Calculated properties

[r2SCAN+U] orthorhombic CoNaRb2F6 [Immm]: √⟨u_a²⟩ of Rb at 298 K = 0.122 Å, square root of the b-axis mean-square displacement of Rb at 298 K = 0.122 Å, Rb c-axis RMS displacement at 298 K = 0.116 Å, √⟨u_a²⟩ of Na at 298 K = 0.105 Å, square root of the b-axis mean-square displacement of Na at 298 K = 0.104 Å, Na c-axis RMS displacement at 298 K = 0.103 Å